{"compound": "TlLaBr6", "space_group": "R3, No. 146", "method": "r2SCAN+rVV10", "ΔHf [eV/atom]": -1.36}
{"compound": "Ge5As2Te", "space_group": "C2/m", "method": "r2SCAN+rVV10", "ΔHf [eV/atom]": -0.01}
{"compound": "La2SeS2", "space_group": "Pnma, No. 62", "method": "HSE", "ΔHf [eV/atom]": -2.37}
{"compound": "La3NiAs5", "space_group": "P63/mcm", "method": "r²SCAN", "ΔHf [eV/atom]": -1.12}
{"compound": "K2NiF4-type Rb2ZnF4", "space_group": "I4/mmm, No. 139", "method": "r2SCAN+rVV10", "ΔHf [eV/atom]": -2.90}
{"compound": "Li3MnF5", "space_group": "P2_1, No. 4", "method": "GGA-PBE", "ΔHf [eV/atom]": -2.68}
{"compound": "NaLiCl2", "space_group": "P-4m2, No. 115", "method": "r2SCAN0", "ΔHf [eV/atom]": -2.05}
{"compound": "Pt2Si", "space_group": "Fm-3m, No. 225", "method": "GGA-PBE", "ΔHf [eV/atom]": -0.70, "observed": "Pt2Si (I4/mmm): formation enthalpy = -213 kJ/mol (298 K)"}
{"compound": "KV4O8", "space_group": "C2/m, No. 12", "method": "r2SCAN+U", "ΔHf [eV/atom]": -2.49}
{"compound": "KPt2Bi2", "space_group": "P2_1/m, No. 11", "method": "r2SCAN+rVV10", "ΔHf [eV/atom]": -0.33}
{"compound": "CaTi2O5", "space_group": "C2/m", "method": "GGA-PBEsol", "ΔHf [eV/atom]": -3.18}
{"compound": "BeAlP2", "space_group": "I-42d, No. 122", "method": "r²SCAN", "ΔHf [eV/atom]": -0.31}
{"compound": "La2Ti3O9", "space_group": "Cmmm, No. 65", "method": "r²SCAN", "ΔHf [eV/atom]": -3.54}
{"compound": "D019 Fe3Ge", "method": "GGA-PBE", "ΔHf [eV/atom]": -0.09}
{"compound": "BaPd2As2", "space_group": "C2/m, No. 12", "method": "r²SCAN", "ΔHf [eV/atom]": -0.83}
{"compound": "BeMnWBr7", "space_group": "C222_1, No. 20", "method": "r2SCAN+U+rVV10", "ΔHf [eV/atom]": -0.92}
{"compound": "L21 NdAu2In", "method": "r2SCAN+rVV10", "ΔHf [eV/atom]": -0.76}
{"compound": "MoRe2Se4", "space_group": "P-1, No. 2", "method": "r2SCAN+rVV10", "ΔHf [eV/atom]": -0.55}
{"compound": "Li3Mo6N8", "space_group": "R-3m, No. 166", "method": "GGA-PBEsol", "ΔHf [eV/atom]": -0.71}
{"compound": "dreyerite (BiVO4)", "method": "r²SCAN", "ΔHf [eV/atom]": -2.12}
{"compound": "α-V2O5", "space_group": "Pmmn", "method": "r2SCAN+D3", "ΔHf [eV/atom]": -2.45, "observed": "formation enthalpy = -373 kcal/mol (298 K)"}
{"compound": "Na2FeCuAs2", "space_group": "Ibam, No. 72", "method": "r2SCAN+rVV10", "ΔHf [eV/atom]": -0.41}
{"compound": "Cr3OsO6(OH)2", "space_group": "C2/m, No. 12", "method": "r²SCAN", "ΔHf [eV/atom]": -1.78}
{"compound": "K2CrIr3P4", "space_group": "C222, No. 21", "method": "r²SCAN", "ΔHf [eV/atom]": -0.67}